Calculated properties

Compound; Symmetry; System; Theory; Substitution energy E_sub [eV]
tetragonal Au6MgGe; P4/mmm, no. 123; Sn_Ge, 1 in 4; DFT-PBEsol; -0.49